DFT results

At the HSE level, the Cu_Al defect in α-aluminum(III) oxide (charge 0, spin 1, about C3 symmetry, nucleus: Al with 6 O at 1.86 to 1.97 Å, 2.79 Å from the atom with the most spin, mean of 3 alike) shows an aluminum-27 nuclear quadrupole coupling eQV_zz/h of 1.55 MHz, an asymmetry of the EFG tensor of 0.58, a site spin magnetisation (Voronoi-cell integration) of -0.002 electrons, a site-projected net spin of s character (PAW sphere) of -0.001 electrons, an atomic p spin population ρ_p (PAW sphere) of -0.001 electrons and a d-orbital spin population in the atom's PAW sphere of -0.001 electrons. According to HSE, C on N's site in wurtzite AlN (space group P63mc) (charge +2, spin 1/2, about Cs symmetry, nucleus: Al with 3 N at 1.81 Å and 1 C at 2.00 Å, 2.0 Å from the atom with the most spin) (remark: this charge is never the stable one; the ground state is unsure) has an aluminum-27 nuclear quadrupole coupling eQV_zz/h of 18.7 MHz, an asymmetry of the EFG tensor of 0.52, a site spin magnetisation (Voronoi-cell integration) of -0.002 electrons, a site-projected net spin of s character (PAW sphere) of -0.001 electrons and an atomic p spin population ρ_p (PAW sphere) of -0.004 electrons.